Simulation summary

triclinic Cu6F11O (P1, No. 1) by DFT-r2SCAN → net spin moment 0.06 μB/atom
ZnBeTe2 (Pna21) by r2SCAN+rVV10 → n-type DOS effective mass 1.9 mₑ, effective density of states for electrons at T = 300 K 6.7e+19 cm^-3, E_CB2 − E_CB1 0.00 eV, effective hole mass 0.65 mₑ, mh* (DOS) 0.98 mₑ, VB effective density of states at 300 K 2.4e+19 cm^-3